Simulation summary

Within HSE06+D3, a nanosheet of monoclinic HfS$_2$Br$_2$ (C2/m, #12) (1 layer) is found to have a computed min. direct gap of 2.809 eV.